DFT results

## C6H6NO6PZn in P21/m
r2SCAN+rVV10 shifted to the HSE06 gap results
direct absorption edge (α = 1 μm⁻¹): 4.21 eV
calculated absorption edge offset above Eg: 0.16 eV
direct absorption edge (α = 10 μm⁻¹): 4.82 eV
α_direct at λ = 589 nm: 0.00 per μm
maximum theoretical PV efficiency for a 0.5-micrometer-thick absorber (direct absorption only): 0.0 %

## rhombohedral zinc nitrate in R-3
r2SCAN shifted to the HSE06 gap results
direct absorption edge (α = 1 μm⁻¹): 5.50 eV
calculated absorption edge offset above Eg: 0.16 eV
direct absorption edge (α = 10 μm⁻¹): 6.54 eV
α_direct at λ = 589 nm: 0.00 per μm
maximum theoretical PV efficiency for a 0.5-micrometer-thick absorber (direct absorption only): 0.0 %

## orthorhombic C12H8Br2N4Ni in Pnnm
r2SCAN+rVV10 shifted to the HSE06 gap results
direct absorption edge (α = 1 μm⁻¹): 3.06 eV
calculated absorption edge offset above Eg: 0.37 eV
direct absorption edge (α = 10 μm⁻¹): 4.28 eV
α_direct at λ = 589 nm: 0.00 per μm
maximum theoretical PV efficiency for a 0.5-micrometer-thick absorber (direct absorption only): 3.1 %

## monoclinic KSrB5O9 in P21/c
r2SCAN shifted to the HSE06 gap results
direct absorption edge (α = 1 μm⁻¹): 7.66 eV
calculated absorption edge offset above Eg: 0.72 eV
direct absorption edge (α = 10 μm⁻¹): 8.51 eV
α_direct at λ = 589 nm: 0.00 per μm
maximum theoretical PV efficiency for a 0.5-micrometer-thick absorber (direct absorption only): 0.0 %

## CsLiPuCl6 in P-31c
r2SCAN+rVV10 shifted to the HSE06 gap results
direct absorption edge (α = 1 μm⁻¹): 2.98 eV
calculated absorption edge offset above Eg: 0.09 eV
direct absorption edge (α = 10 μm⁻¹): 4.12 eV
α_direct at λ = 589 nm: 0.00 per μm
maximum theoretical PV efficiency for a 0.5-micrometer-thick absorber (direct absorption only): 2.7 %

## monoclinic UCl3F in C2/m
r2SCAN+rVV10 shifted to the HSE06 gap results
direct absorption edge (α = 1 μm⁻¹): 3.16 eV
calculated absorption edge offset above Eg: 0.07 eV
direct absorption edge (α = 10 μm⁻¹): 5.06 eV
α_direct at λ = 589 nm: 0.00 per μm
maximum theoretical PV efficiency for a 0.5-micrometer-thick absorber (direct absorption only): 2.9 %

## CuCoP2O7 in P1
r2SCAN+U shifted to the HSE06 gap results
direct absorption edge (α = 1 μm⁻¹): 3.17 eV
calculated absorption edge offset above Eg: 0.03 eV
direct absorption edge (α = 10 μm⁻¹): 3.71 eV
α_direct at λ = 589 nm: 0.00 per μm
maximum theoretical PV efficiency for a 0.5-micrometer-thick absorber (direct absorption only): 3.0 %

## rhombohedral RbSn2(AsO4)3 in R-3c
r2SCAN shifted to the HSE06 gap results
direct absorption edge (α = 1 μm⁻¹): 5.15 eV
calculated absorption edge offset above Eg: 0.94 eV
direct absorption edge (α = 10 μm⁻¹): 5.79 eV
α_direct at λ = 589 nm: 0.00 per μm
maximum theoretical PV efficiency for a 0.5-micrometer-thick absorber (direct absorption only): 0.0 %